First-principles data

| Crystal | Symmetry | Case | Functional | Result |
|---|---|---|---|---|
| RbMgBiCl6 | No. 149 | at 3 GPa | DD-RSH-CAM | energy at which optical absorption first reaches 10 per micrometre 6.416 eV; R at 589 nm 7.900 %; n at 589 nm 1.782; optical extinction coefficient at a wavelength of 589 nm 0.000; n at 193 nm 2.644; optical extinction coefficient at a wavelength of 193 nm 0.146 |
| Zr3PtS6Se2 | No. 12 | - | r2SCAN+rVV10 | ΔEf -1.39 eV per atom |